Within BLYP, the (100) Sr₂Ni₃ surface (Immm, No. 71) (4.2-Å-thick slab) (remark: doubtful) is found to have a vacuum work function of 1.48 eV. the (100) LaPdGe₂Si surface (I4mm, No. 107) (4.4-Å-thick slab) was studied in GGA-PBEsol, where its vacuum work function equals 4.28 eV. the (110) MgIrCoAl surface (F4̄3m, No. 216) (4.2-Å-thick slab) was studied in HSE, where its vacuum work function equals 3.83 eV. the (101̄0) IrCo₅ surface (P6̄2m, No. 189) (7.5-Å-thick slab) was studied in GGA-PBEsol, where its vacuum work function equals 4.55 eV.